First-principles data

Formula, Space group, Theory, Remark, "E_mix (ref. Hf3Ru4In and Sc3Ru4In, both R-3m) [meV/atom]"
monoclinic Hf2ScRu4In, P2/m, r2SCAN+SOC, doubtful: it includes the strain energy of another functional's geometry, -14.68